At the r2SCAN+rVV10 level, a Si atom (in Cl3Si; bonded to 3 Cl, and to O of the surface) of the adsorbed product of the step Si2Cl6 → SiCl3* + SiCl3* (SiCl3 = trichlorosilyl) on MgO(100) (clean surface) (coverage 0.71 × 10¹⁴ cm⁻²) (remark: the product may have lower forms) shows a shortest Si–Cl bond length of 2.03 Å, a length of the longest silicon–chlorine bond of 2.07 Å, a Si(adsorbate)-O(surface) bond distance of 1.62 Å and a height z (z = 0 at the top heavy atom of the adsorbate-free surface) of 2.3 Å.

According to LAK on r2SCAN geometries, an O atom (bonded to 1 Ga and 2 Zn at 1.82 to 1.95 Å) (the 2nd highest in coupling of 3 such) in amorphous GaZnO_x (Ga/Zn = 1/1) (defect-free, melt-quenched sample 5) (remark: such values missed their lab check; a learned potential made the glass) has a ¹⁷O quadrupolar coupling constant C_Q of 4.16 MHz.

According to binary-encounter-Bethe (BEB) theory on G0W0 levels//ωB97X-D3(BJ), gaseous InH(OH)2 (name: hydridodihydroxoindium) (remark: not checked against measurements) has a Maxwellian-averaged ionization rate coefficient at an electron temperature of 2 eV of 1.5e-16 m³/s, a Maxwellian-averaged ionization rate coefficient at an electron temperature of 3 eV of 1.4e-15 m³/s, a Maxwellian-averaged ionization rate coefficient at an electron temperature of 5 eV of 9.8e-15 m³/s and a Maxwellian-averaged ionization rate coefficient at an electron temperature of 10 eV of 5.4e-14 m³/s.

According to BEEF-vdW on rev-vdW-DF2 geometries, an ordered monolayer of the phosphonic acid C12H27O3P (R-PO(OH)2 → RPO3H* + ½ H2, R = dodecyl) on bare Pt(111) surface (3.75 molecules/nm², 1 per cell) (remark: this kind of calculation missed its lab check; such changes were mostly too negative) has a work function shift relative to the uncoated surface of -1.62 eV.

At the r2SCAN ΔSCF on r2SCAN+rVV10 geometries level, a C atom (bonded to H, 2 C and Ru; one of 5 alike) of intact adsorbed RuCpEt(CO)2 on bare W(110) (coverage 0.88 per nm²) (remark: not checked against measurements) shows an initial-state part of the C 1s shift (relative to C bonded to H, 2 C and Ru in gaseous RuCpEt(CO)2, after adding the adsorbate-free surface's work function) of 1.04 eV.

At the DFT (PBEsol) level, the band of the Si-H stretch of SiH3 bonded to Si (one mode per cell) at the reacting site after the step Si2H6(g) → Si2H5* + H* (at two neighbouring top atoms (bare Si and bare Si)) on (111)-oriented silicon with hydrogen surface termination outside the reaction site (1.2 nm² surface cell) (remark: not checked against measurements; the product may have lower forms) shows an out-of-plane IR intensity per cell of 20 km/mol.

At the r2SCAN meta-GGA level, Mg-Sn co-doped h-BN-like AlN (16.7% Mg, 16.7% Sn of cation sites), constrained to be planar (σ = 0, single SQS configuration, Al₃₂Mg₈Sn₈N₄₈) (remark: the same calculation in HSE06 missed its lab check) shows a calculated bandgap (counting any defect levels) of 1.7 eV.

According to RPBE//rev-vdW-DF2, RhCl₃ adsorbed on Rh(111) with a precoverage of 5.0 C₂H₅ nm⁻² (supercell area of 1.01 nm²) (remark: the same calculation in rev-vdW-DF2 missed its lab check on clean surfaces; an adsorbed state may be short-lived; it may split as it lands) has an adsorption energy E_ads (negative = bound) of -1.39 eV and an adsorption energy penalty vs. the clean surface (positive = weaker binding) of 1.70 eV.

At the r2SCAN meta-GGA level, CrSi₂ (P6₂22, no. 180) (C40-type structure, tensile axis [21̄1̄0], uniaxial stress state) (remark: not checked against measurements) shows an engineering strain at the peak of the tensile stress–strain curve of 17.5 %.

At the HSE06 at r2SCAN's lattice level, the C_Si–B_Si complex in β-SiC (3C polytype, charge +1, Cs symmetry, local vibrational mode: the 2nd highest of 6, mostly of atoms other than the defect's C and B, in a phonon gap) (remark: its lab check passed, but had no case like this; the structure may be metastable in r2SCAN) shows a harmonic frequency ω of 719 cm-1.

At the LAK on r2SCAN geometries level, a Zn atom (neighbours O at 1.87, 1.92 and 1.98 Å; nearest metal In at 2.68 Å; 2.61 Å from the defect) at an O vacancy holding one H (charge 0; as H on metal; the missing O was bonded to 2 In, 1 Ga and 1 Zn; nearest metals Ga at 1.8 Å, In at 2.0 Å, In at 2.5 Å, Zn at 2.6 Å and In at 3.2 Å) in reduced-density amorphous InGaZnO₄ (ρ = 5.53 g cm⁻³) (remark: a learned potential made the glass; this form is never the stable one in HSE06) shows a s-orbital spin population in the atom's PAW sphere of 0.019 electrons, a p contribution to the atom's net spin in its projector augmented-wave (PAW) sphere of 0.044 electrons and a nd↑ − nd↓ in the atom's PAW sphere of 0.022 electrons.

At the r2SCAN meta-GGA level, a suspended (001)-oriented film, 2.34 nm in thickness, of TaAs (I4₁md, no. 109) (asymmetric slab of 16 atomic layers, Ta-terminated top surface) (remark: a lower magnetic state may have been missed; the relaxation wasn't fully converged; magnetic here, unlike the bulk, perhaps spuriously) shows a maximum atomic magnetic moment of 0.81 μB, a lowest site magnetic moment (largest moment taken as positive) of -0.03 μB and a Σμ_i over all atoms in the 16-atom cell of 0.84 μB.

According to r2SCAN meta-GGA, V_Si near the interface of SiO₂ on a strain-relaxed Si₀.₂₅Ge₀.₇₅(001) substrate (2.4 Å from interface 1 on the Si₀.₂₅Ge₀.₇₅ side, 2×Ge + 2×Si neighbours, εF at the Si₀.₂₅Ge₀.₇₅ VBM, vs. Si) (remark: one site in one model; not checked against measurements) has a formation energy, charge state 0 of 2.99 eV.

According to rev-vdW-DF2, the surface step Si(CH₃)₂(N(C(CH₃)(NCH₃))(CH₃))* → Si(CH₃)₂* + Me-amd* on Co(0001) (Me-amd: N,N'-dimethylacetamidinate) (remark: not checked against measurements) has a reaction energy with each species adsorbed separately of 0.05 eV.

According to HSE06 hybrid DFT, Al on Si's site near the interface of SiO2 on Si0.75Ge0.25(001) strained to Si (1.3 Å into the amorphous SiO2 from interface 1, at a site bonded to 4 O) (remark: one site in one model; shallow levels aren't counted) has a stable charge state across the Si₀.₇₅Ge₀.₂₅ band gap of -1 e.

According to optB88-vdW on rev-vdW-DF2 geometries, an ordered monolayer of the sulfonic acid C8H18O3S (R-SO3H → RSO3* + H*, R = octyl, H* on a surface anion) on clean β-Ga₂O₃(010) slab (remark: not checked against measurements; the uncoated surface has a lower, rebuilt form; a small difference, which magnifies errors) has a reaction energy ΔEr per molecule inserted into the monolayer (from 1.46 to 2.91 molecules/nm², negative if downhill) of -3.1 eV and a reaction energy ΔEr per molecule inserted into the monolayer (from 2.91 to 4.37 molecules/nm², negative if downhill) of -3.4 eV.

According to RPBE//r2SCAN+rVV10, the reaction HCl(g) → HCl(surface, split or whole) on reconstructed hydroxylated tetragonal SrTiO₃(001), SrO-terminated, with OH bridging two Sr and lattice OH, after adsorbing 6.6 HCl per nm² (1.21 nm² supercell) (remark: not checked against measurements; a rebuilt layer, which a real surface needn't reach) has a mean energy of reaction for building up this coverage from zero of -1.31 eV and a mean reaction energy between 5.0 nm⁻² and this coverage of -1.22 eV.

At the optB86b-vdW on r2SCAN geometries level, Al hopping between interstitial positions in Ni₃Si (Pm3̄m, no. 221) (remark: not checked against measurements; a lower, disordered structure isn't counted) shows a migration barrier within the (100) plane of 0.99 eV, an activation energy for migration in three dimensions of 1.17 eV and a transition-state solution energy of Al, highest saddle, vs. elemental bulk Al of 3.63 eV.

At the r2SCAN+rVV10 level, a neutral Te atom on Si's site in clean Si(001)-2×1 terminated by a monolayer of P (2.36 nm² supercell) (remark: this method missed its lab check) shows an energy of the atom in the second layer relative to the ninth layer of -1.25 eV, an energy change on moving the atom from the ninth to the third layer, between dimer rows of -0.32 eV, an E(layer 3, under a dimer row) − E(layer 9) of 0.00 eV, an energy of the atom in the fourth layer under a dimer row relative to the ninth layer of 0.12 eV and a ΔE_seg (L9 → L6), <0 favourable of -0.02 eV.

According to RPBE on rescaled r2SCAN geometries, decohesion between adjacent (110) planes in TiAl (P4/mmm, no. 123) (L10-ordered, one face Al-terminated and the other Ti-terminated, cut across a 1.41 Å interplanar gap) (remark: not checked against measurements; may be of another magnetic state) has a relaxed W_sep (1×1 cell, total for the two surfaces) of 3.73 J m-2, an ideal work of separation W_sep to create two unrelaxed surfaces of 3.82 J m-2 and a peak cohesive stress in unrelaxed cleavage, approximated by the stress at r2SCAN's peak-stress opening of 20.6 GPa.

At the r2SCAN meta-GGA level, interstitial In in amorphous Pd₈₀Si₂₀ (relaxation started from the biggest holes in the network, averaged over sites) (remark: a learned potential made the glass) shows a QB(In) at the TS of the lowest-Ea hop of 0.81 e, a Bader volume of In at the saddle point of the lowest-barrier hop of 15.4 Å3, a magnetic moment on In at the transition state for the lowest-energy-barrier hop of 0 μB and a closest-atom distance from In at the transition state of the lowest-barrier diffusion hop of 2.56 Å.

According to DFT (PBEsol), the band of the Mo-O stretch of OH bonded to Hf and Mo (one mode per cell) at the reacting site after the step O-MoF5* + H2O → O-MoF4(OH)* + HF (earlier: MoF6 binds at O-H and loses F as HF) on hydroxylated monoclinic HfO₂(1̄11) slab carrying 2.3 bridging and 2.3 terminal OH groups per square nanometer (1.3 nm² surface cell) (remark: not checked against measurements; other bonds also changed, which the equation doesn't show; the product may have lower forms) has an out-of-plane IR intensity per cell of 1.3 km/mol.

According to r2SCAN+rVV10 with PBEsol's Born charges and ε∞, Cd-doped CaTiO₃ perovskite (1 Cd replacing Ca per 8 f.u.) (relaxed to zero stress, space group Pm, pseudocubic a ≤ b ≤ c, monodomain at 0 K, strain clamped) (remark: this method missed its lab check; the perovskite cell's tilts and polarity may come from its cation order; the cell is polar, so this may be a frozen ferroelectric's response; r2SCAN+rVV10 overestimates undoped CaTiO3's permittivity) has an average total (electronic + ionic) dielectric constant of 186, a zero-frequency relative permittivity along a of 214, a static permittivity εb of 206 and a c-axis static κ of 137.

According to r2SCAN ΔSCF, the Hf_Zr–Ge_Zr complex in baddeleyite (ZrO₂) (charge -2, atom: O with 1 Ge at 2.03 Å, 1 Zr at 2.05 Å and 1 Hf at 2.07 Å, 2.0 Å from the defect) (remark: such values missed their lab check) has a ΔEB(O 1s) relative to the same site in the perfect lattice of -0.36 eV, an O 1s core-level binding energy shift relative to the average over O sites in the perfect crystal of -0.58 eV, an O 1s initial-state CLS vs. the equivalent site in defect-free bulk of -0.28 eV and a screening contribution to the O 1s binding-energy shift with respect to the corresponding site in the pristine crystal of -0.08 eV.